- gas-phase ligand-exchange reaction Rh(CH3)Cl2 + Al(CH3)3 → Rh(CH3)2Cl + Al(CH3)2Cl: ωB97X-D3(BJ) d(Rh–C) of the new bond in the first product 1.97 Å, Mayer bond order (MBO) of the newly formed Rh–C bond in the first product 1.10, Hirshfeld atomic charge of rhodium in product 1 0.41 e, Al-Cl distance (new bond, second product) 2.11 Å, Mayer bond order (MBO) of the newly formed Al–Cl bond in the second product 1.14, Hirshfeld (stockholder) charge on the second product's Al atom 0.58 e